| Crystal | Space group | System | Functional | Result |
|---|---|---|---|---|
| RbK2LaI6 | R3 | - | DFT (r2SCAN) | length of lattice vector a 8.797 Å; cell parameter along the c axis 23.08 Å |
| Ta3Al2C | P4132 | Ge atom occupying a C lattice site, 1 in 4 | DFT (r2SCAN) | length of lattice vector a 7.186 Å; doped-site bond distance d_avg, averaged over the 6 nearest neighbours 2.465 Å; relative change in mean atomic volume 5.493 % |